First-principles data

LDA run on Co7Ge2Si2 (P3m1), -1% biaxial strain in the (10-10) plane finished: magnetization M = 0.11 μB/atom
optB86b-vdW run on Li2OsFeN6 (R-3), at 4 GPa finished: magnetization M = 0.02 μB/atom
LDA run on TaReS4 (P-6m2) finished: magnetization M = 0.00 μB/atom
LDA (VWN) run on Mn3B (Cmcm), on the lattice of Re3B finished: magnetization M = 1.89 μB/atom
PBE+D3(BJ) run on AlVAs2I2 (Amm2) finished: magnetization M = 0.00 μB/atom
PBE run on TbIrSi2 (Immm), -3% uniaxial strain along [100] finished: magnetization M = 1.50 μB/atom
r²SCAN run on Bi2Ti2V2O11 (P1) finished: magnetization M = 0.12 μB/atom
rev-vdW-DF2 run on CdCoCl4 (C2/m), +2.4% biaxial strain in the (100) plane finished: magnetization M = 0.50 μB/atom
r²SCAN run on PrLuAgZn (P4mm), on the lattice of PrScAgZn (remark: doubtful) finished: magnetization M = 0.67 μB/atom
r²SCAN run on Sc4Ni3O6F6 (I-43m) finished: magnetization M = 0.10 μB/atom
PBE+U run on SbFeO3 (R3c), +2.25% shear strain between [11-20] and [0001] finished: magnetization M = 0.00 μB/atom
PBE run on Co3Ni3Cd2N2 (Pmmm) finished: magnetization M = 0.35 μB/atom